{"formula": "gas-phase reaction WO2F2 → WOF2 + O", "xc": "ωB97M-V//PBE0-D3(BJ)", "remark": "not checked against measurements", "bond dissociation enthalpy, ΔH_298 [kJ mol⁻¹]": 661.2, "ΔG (298 K, 1 bar) [kJ mol⁻¹]": 617, "ΔG (500 K, 1 bar) [kJ mol⁻¹]": 586, "ΔG (700 K, 1 bar) [kJ mol⁻¹]": 556}
{"formula": "the gas-phase reaction Cu(thd)2 → Cu(thd) + thd", "case": "thd: 2,2,6,6-tetramethyl-3,5-heptanedionato", "xc": "PBE0-D3(BJ)", "remark": "not checked against measurements", "bond dissociation enthalpy, ΔH_298 [kJ mol⁻¹]": 324.8, "reaction entropy at 298 K and 1 bar [J/(mol K)]": 227}
{"formula": "the gas-phase reaction MgCl(NEt2) → MgCl + NEt2", "xc": "CCSD(T)//PBE0-D3(BJ)", "remark": "not checked against measurements", "bond dissociation enthalpy, ΔH_298 [kJ mol⁻¹]": 300.5}
{"formula": "gas-phase reaction Hf(iPr)Cl3 → HfCl3 + iPr", "xc": "r2SCAN-D4//PBE0-D3(BJ)", "remark": "not checked against measurements", "bond dissociation enthalpy, ΔH_298 [kJ mol⁻¹]": 264.8}